Computed values

| Compound | System | Theory | Remark | Thermodynamic threshold (T = 0 K) [eV] |
|---|---|---|---|---|
| electron-attachment-induced cleavage of vapor-phase IrOCl into neutral IrO and the atomic chlorine anion | - | PBE0-D3(BJ)//ωB97X-D3(BJ) | not checked against measurements; a ground state's spin is unsure | 0.47 |
| gas-phase ion-pair formation e⁻ + SnHMe2 → SnMe2⁺ + H⁻ + e⁻ | - | CCSD(T)//ωB97X-D3(BJ) | not checked against measurements | 8.96 |
| dissociative electron ionisation of an isolated TaF4(NH2) molecule giving neutral TaF3(NH2), F⁺ and 2 outgoing electrons | - | B2GP-PLYP-D3(BJ)//ωB97X-D3(BJ) | not checked against measurements | 23.66 |
| gas-phase dissociative electron attachment e⁻ + Mo(NtBu)2Me2 → Mo(NtBu)2Me + CH3⁻ | - | ωB97M-V//ωB97X-D3(BJ) | not checked against measurements | 2.89 |
| the gas-phase dissociative ionization e⁻ + PGMEA → CH3OCH2CH(O)CH3⁺ (rearranged) + CH3CO + 2 e⁻ | parent molecule: 1-methoxy-2-propyl acetate | PBE0-D3(BJ)//ωB97X-D3(BJ) | - | 9.80 |
| gas-phase dissociative ionization e⁻ + Fe(CO)3(NCMe) → Fe(CO)2(NCMe) + CO⁺ + 2 e⁻ | NCMe: acetonitrile | r²SCAN-D4//ωB97X-D3(BJ) | not checked against measurements; a ground state's spin is unsure | 15.54 |
| the gas-phase dissociative electron attachment e⁻ + Rh(Me-amd)(C2H4)2 → Rh(C2H4)2⁻ + Me-amd | Me-amd: N,N'-dimethylacetamidinato | r²SCAN-D4//ωB97X-D3(BJ) | not checked against measurements | 2.13 |
| gas-phase ion-pair formation e⁻ + Mo(cod)(CO)3 → Mo(CO)3⁻ + cod⁺ + e⁻ | cod: 1,5-cyclooctadiene | r²SCAN-D4//ωB97X-D3(BJ) | not checked against measurements | 9.28 |